DFT results

Q: What does r2SCAN+rVV10 give for BiScS2 (P1, #1)?
A: The avg. Bader vol. (Bi) is 33.1 Å3, the avg. Bader vol. (Sc) is 10.1 Å3 and the avg. Bader vol. (S) is 28.6 Å3.

Task: estimate the r²SCAN result for BaPdAlSi2 (I-4m2, #119).
Answer: avg. Bader vol. (Ba) 23.7 Å3, avg. Bader vol. (Pd) 21.3 Å3, avg. Bader vol. (Al) 8.8 Å3 and avg. Bader vol. (Si) 23.5 Å3

Task: estimate the r2SCAN+U result for BiMnO3 (Cc).
Answer: avg. Bader vol. (Bi) 17.7 Å3, avg. Bader vol. (Mn) 7.8 Å3 and avg. Bader vol. (O) 12.2 Å3

Task: estimate the r²SCAN result for Sr2Pt7GaP3 (I-4m2, #119).
Answer: avg. Bader vol. (Sr) 15.8 Å3, avg. Bader vol. (Pt) 19.8 Å3, avg. Bader vol. (Ga) 11.2 Å3 and avg. Bader vol. (P) 15.2 Å3